CsRbBr2F2 (Cmcm) | mBEEF (remark: doubtful: it includes the strain energy of another functional's geometry) | ΔE_mix vs. I4/mmm RbBrF and I4/mmm CsBrF: 7.827 meV atom⁻¹